Simulation summary

SiHI2 adsorbed on Si-terminated PtSi(011) (axes b < a < c) precovered with 17.7 Pt per nm², 1.58 nm² cell by optB88-vdW//rev-vdW-DF2 (remark: the same calculation in rev-vdW-DF2 missed its lab check on clean surfaces; a pose with a barely broken bond is lower; an adsorbed state may be short-lived) → formation energy E_f with respect to gaseous HI, SiH4 and H2 -3.44 eV, shift in adsorption energy vs. the clean surface (positive if weaker) -0.72 eV
bare β-Ga2O3(010), Si atom (in Cl2HSi; bonded to H and 2 Cl, and to O of the surface) of reacted SiHCl3 (split into Cl2HSi (on Ga and O) and Cl (on Ga)), coverage 0.73 per nm² by r²SCAN on r²SCAN+rVV10 geometries (remark: the surface is metastable, as it has a lower form; other products may be lower) → Q_Bader of Si (ground state) 2.90 e, final-state Bader charge of Si, including the core-hole charge 2.47 e, Bader electrons gained by the adsorbate upon core-hole creation (overestimates the charge transfer) 0.33
(101) surface of α-cristobalite SiO2 with a single-silanol density of 4.9 nm⁻², C atom (in a molecule with no bond to the surface; bonded to 2 H, O and C; one of 2 alike) of intact adsorbed ethylene glycol, coverage 0.61 per nm² by PBEsol ΔSCF on r²SCAN+rVV10 geometries (remark: its lab check passed, but had no case like this) → BE(C 1s) relative to E_vac of the surface prior to adsorption (single-line experimental calibration) 292.51 eV
In/Cu(100), single adatom at a close-packed step by transition-state theory on PBEsol with r²SCAN+rVV10's prefactor (remark: the same calculation in r2SCAN+rVV10 missed its lab check on barriers) → ledge-diffusion hop rate per path along the step bottom at 25 °C 1.7e+09 s⁻¹, ledge-diffusion hop rate per path along the step bottom at 100 °C 7e+09 s⁻¹, ledge-diffusion hop rate per path along the step bottom at 250 °C 3.4e+10 s⁻¹, ledge-diffusion hop rate per path along the step bottom at 400 °C 8.3e+10 s⁻¹
reaction Ru(acac)2(CO)2* → Ru(CH3C(O)CC(CH3)O)(acac)(CO)2* + H* on Al-terminated RuAl(100) precovered with 1.9 CH3CH(CH2)CH3 per nm², 1.61 nm² cell, acac: acetylacetonate by harmonic transition-state theory on RPBE//rev-vdW-DF2 (remark: may be too fast, as any rise to the separated fragments isn't counted) → log10 k_fwd (s⁻¹) at 200 °C 4.0, log10 k_fwd (s⁻¹) at 300 °C 5.5, log10 k_fwd (s⁻¹) at 400 °C 6.6
baddeleyite-type HfO2, pair made of an oxygen-site vacancy and strontium replacing hafnium, charge -2, on the O site with 3 Hf at 2.04 to 2.14 Å by r²SCAN (remark: the vacancy's electrons may be shared out unevenly) → Bader atomic charge at a single O site (distance to defect centre: 2.9 Å) -1.32 e, average net Bader charge of 2 oxygen atoms at a distance of 3.1 Å from the defect centre -1.31 e, average net Bader charge of 3 oxygen atoms at a distance of 3.3 Å from the defect centre -1.36 e, Bader atomic charge at a single O site (distance to defect centre: 3.5 Å) -1.38 e, Bader atomic charge at a single Hf site (distance to defect centre: 3.8 Å) 2.64 e, Bader atomic charge at a single O site (distance to defect centre: 3.9 Å) -1.36 e
neutral Si–O bond hydrolysis in Si(OH)F2–OSiH3 (SiO2 cluster model) in water, 6 further explicit waters, in pure water, associative path by LC-ωPBE-D3(BJ)/SMD//B3LYP-D4 (remark: this method missed its lab check) → reactant-complex free energy at 25 °C, referenced to the free reactants 18.5 kJ/mol, ΔG_TS1 relative to the sum of the isolated reactants (Si–O bond making, T = 25 °C) 31.1 kJ/mol, ΔG for forming the first intermediate, an adduct, from the separate reactants at 25 °C 20.0 kJ/mol, G_rel of the 2nd TS (H transfer, 25 °C, reference: reactants at infinite separation) 18.2 kJ/mol, G_rel of intermediate 2 (adduct, 25 °C, reference: reactants at infinite separation) 11.5 kJ/mol, G_rel of the 3rd TS (Si–O bond scission with H transfer, T = 25 °C, zero at isolated reactants) 32.8 kJ/mol
GaN, pair made of the nitrogen self-interstitial and tin replacing gallium, charge 0, C1 but nearly Cs symmetry by RPBE at r²SCAN's lattice → nitrogen–nitrogen bond distance in the defect centre 1.577 Å
reaction Al(C2H5)(acac)* → Al(C2H5)* + acac* on Al-terminated Ni2Al3(10-11), acac: acetylacetonate by harmonic transition-state theory on RPBE//rev-vdW-DF2 → log10 k_fwd (s⁻¹) at 200 °C 0.9, log10 k_fwd (s⁻¹) at 300 °C 3.1, log10 k_fwd (s⁻¹) at 400 °C 4.6, log10 of the backward rate constant in site⁻¹ s⁻¹ at 300 °C and unit coverages 3.8
atomic chlorine occupying a subsurface interstice of cobalt/silicon-terminated CoSi2(110), 1.2 Cl atoms/nm², most stable site up to 2.15 Å deep by BEEF-vdW on rescaled rev-vdW-DF2 geometries (remark: the same calculation in rev-vdW-DF2 missed its lab check on pure metals; metastable, as a structure with a displaced host atom lies over 1 eV lower) → ΔE_abs = E(host + Cl) + ½ E(H2, gas) − E(host) − E(HCl, gas) 5.52 eV, ΔE relative to on-surface Cl 6.47 eV
amorphous In-Ga-Zn oxide (In:Ga:Zn = 1:3:2), Zn atom (bonded to 4 O; 3.76 Å from the defect) at an O vacancy (charge +2; the missing O was bonded to 2 Ga and 1 Zn; nearest metals Ga at 2.0 Å, Zn at 2.2 Å, Ga at 2.2 Å, Ga at 2.9 Å and Ga at 2.9 Å) by r²SCAN (remark: not checked against measurements; a learned potential made the glass; without the cell's charged background, about 0.2 eV higher per unit of positive charge; with the core hole its sign may differ) → ΔEB(Zn 1s, initial state) with respect to the pristine-film Zn average 0.49 eV, initial-state Zn 1s core-level binding energy shift relative to the same atom in the defect-free structure 0.23 eV
reaction Ni(iPr-dad)2(g) + 1/2 [Al(N(CH3)2)3]2(g) → NiAl(s) + 2 iPr-dad(g) + 3/2 HN(CH3)2(g) + 3/2 CH3NCH2(g), iPr-dad: 1,4-diisopropyl-1,4-diazabutadiene by ωB97M(2) with measured sublimation enthalpies and rev-vdW-DF2's formation energy of the solid (remark: the same calculation in ωB97M-V missed its lab check) → ΔHr at 298 K 2.87 eV
baddeleyite (ZrO2), technetium replacing zirconium, charge +2, spin 1/2, about C1 symmetry, nucleus: O with 1 Tc at 1.97 Å and 3 Zr at 2.23 to 2.38 Å, 1.97 Å from the atom with the most spin by r²SCAN on HSE06 geometries (remark: in a test radical the isotropic part was over 25% off the all-electron value) → Fermi contact hyperfine coupling a_iso of ¹⁷O -3.33 MHz, anisotropic ¹⁷O hyperfine coupling constant b (A∥ = a + 2b) -6.11 MHz
3C-SiC in F-43m, B on C's site next to interstitial H, 3C polytype, charge 0, C2v symmetry, local vibrational mode: the 3rd highest of 3, in a phonon gap by PBEsol at r²SCAN's lattice (remark: its lab check passed, but had no case like this) → harmonic frequency 710 cm-1
aqueous cleavage of the Si-N bond of Si(OPO(OH)2)(OH)2-NHSiH3 (a cluster model of nitride in phosphoric acid) by HF with H3PO4, 3 further explicit waters, etchant at 1 mol/L, its parts already together, associative path by LC-ωPBE-D3(BJ)/SMD//B3LYP-D4 (remark: this method missed its lab check; ωB97M-V's Si-N barriers are far below those from measured etch rates) → Gibbs energy of activation at 25 °C taken as the largest increase from the reactants or any preceding minimum on or off the reaction path 64.8 kJ/mol, log10 of the pseudo-first-order Eyring rate constant per bond in s⁻¹ at 25 °C and 1 mol/L preassociated etchant 1.4
BP in F-43m, in shear on (111) along [1-10], other stresses relaxed by RPBE (remark: not checked against measurements) → critical engineering shear strain at the stress peak 31.5 %